crystal	space group	case	functional	result
delafossite copper indium oxide	-	-3% uniaxial strain along [0001]	r²SCAN	energy relative to the unstrained cell 10.06 meV/atom; uniaxial stress, positive in tension -7.638 GPa
Sc6YN7	C2/m, #12	-1% biaxial strain in the (010) plane	PBEsol	energy relative to the unstrained cell 3.625 meV/atom; mean in-plane stress, positive in tension -4.818 GPa
Hf3ZrSi4S4	I4mm	+1.6% biaxial strain in the (100) plane	CHGNet 0.3.0+D3(BJ) (machine-learned potential)	energy relative to the unstrained cell 6.713 meV/atom; mean in-plane stress, positive in tension 3.703 GPa
VNbTaN3	P3m1, #156	+3.6% biaxial strain in the (0001) plane, other dimensions held	SevenNet-0 (machine-learned potential)	energy relative to the unstrained cell 60.38 meV/atom; mean in-plane stress, positive in tension 23.24 GPa
Zn6Cd2S6TeSe	Pm, #6	+3% biaxial strain in the (100) plane, other dimensions held	Stillinger-Weber (force field)	energy relative to the unstrained cell 22.44 meV/atom; mean in-plane stress, positive in tension 4.934 GPa
Ca2Si3C	R32, #155	+2.4% uniaxial strain along [1-100]	PET-MAD-S 1.6 (machine-learned potential)	energy relative to the unstrained cell 2.712 meV/atom; uniaxial stress, positive in tension 1.963 GPa
Pb4Zn2SeTe5	Pm	-2.4% biaxial strain in the (010) plane, other dimensions held	PBE	energy relative to the unstrained cell 6.589 meV/atom; mean in-plane stress, positive in tension -1.295 GPa
zinc-blende GaAs	F-43m	+2% biaxial strain in the (001) plane	LDA	energy relative to the unstrained cell 6.409 meV/atom; mean in-plane stress, positive in tension 2.260 GPa
ordered In0.5Al0.5N	R-3m, #166	+1% biaxial strain in the (0001) plane	optB88-vdW	energy relative to the unstrained cell 3.019 meV/atom; mean in-plane stress, positive in tension 4.331 GPa
hexagonal rubidium magnesium trifluoride	P63/mmc, #194	-1.2% biaxial strain in the (0001) plane	PBEsol	energy relative to the unstrained cell 2.013 meV/atom; mean in-plane stress, positive in tension -1.572 GPa
Z-phase CrNbN	-	+2.4% biaxial strain in the (001) plane	PET-OMat-S (machine-learned potential)	energy relative to the unstrained cell 23.22 meV/atom; mean in-plane stress, positive in tension 12.96 GPa
D022 titanium trialuminide	-	-1.6% uniaxial strain along [110]	PET-OMat-S (machine-learned potential)	energy relative to the unstrained cell 3.088 meV/atom; uniaxial stress, positive in tension -4.040 GPa
AuSrAs	P63/mmc, #194	+1.5% biaxial strain in the (10-10) plane	PET-OMat-S (machine-learned potential)	energy relative to the unstrained cell 3.595 meV/atom; mean in-plane stress, positive in tension 1.462 GPa
Al3PAs2	I-4m2, #119	+2.4% uniaxial strain along [001]	PBE	energy relative to the unstrained cell 3.132 meV/atom; uniaxial stress, positive in tension 1.921 GPa
GaIn2ScO6	R3, #146	-3.6% biaxial strain in the (0001) plane	SevenNet-l3i5 (machine-learned potential)	energy relative to the unstrained cell 32.79 meV/atom; mean in-plane stress, positive in tension -12.33 GPa
MoSiC2	P-4m2	+3% biaxial strain in the (001) plane, other dimensions held	PET-OMAD-S (machine-learned potential)	energy relative to the unstrained cell 25.57 meV/atom; mean in-plane stress, positive in tension 11.20 GPa